First-principles data

r2SCAN+U gives NiSnO3 [R3c] a ΔEf of -1.7 eV per atom. PBE0 gives C on O's site next to a vacancy of O in β-Ga2O3 [C2/m] an association energy (positive means attraction) for C_O^0 + V_O^2+ → (C_O-V_O)^2+ of 0.56 eV, an association energy (positive means attraction) for C_O^0 + V_O^0 → (C_O-V_O)^0 of 0.48 eV and an association energy (positive means attraction) for C_O^2- + V_O^0 → (C_O-V_O)^2- of 0.68 eV. r2SCAN+rVV10 gives the neutral cadmium vacancy in CdZnTe2 [R3m] (Cd-rich chemical potentials) a ΔEf without atomic relaxation of 2.94 eV and a change in net magnetisation of 0.0 μ_B. HSE06 gives gold interstitial migration in zinc blende BN (q = +1) an Em (3D) of 3.61 eV. r²SCAN predicts that the (3 1 0) RbMg4Mn6O15 surface [Im-3m] (top layer MnO2 (out of Mn2O2), then Mn2O2 (out of Mg2Mn2O2) and Mn2O2) has an electron work function of 4.8 eV. r²SCAN predicts that B on C's site next to a vacancy of Si in 3C-SiC [F-43m] (remark: B_C–v_Si(0) can rearrange into a lower defect; B_C–v_Si(-1) can rearrange into a lower defect) has a (0/−) defect level above the top of the valence band of 0.79 eV. HSE06 predicts that the (10-11) YScO3 surface [P63/mmc] (top layer a half layer of Y, then 2 O, from the bulk band edges) has an ionisation energy of 5.5 eV. r²SCAN gives a dilute boron-for-silicon substitution in tetragonal Ta5Si3 (remark: with a chemical potential of -1.54 eV for the replaced atom) a solution energy relative to the elemental solute of -1.67 eV.